| Compound | Symmetry | Theory | Formation energy [eV per atom] |
|---|---|---|---|
| Ti₄Fe₂MgCaO₁₂ | Immm | r2SCAN+U | -2.93 |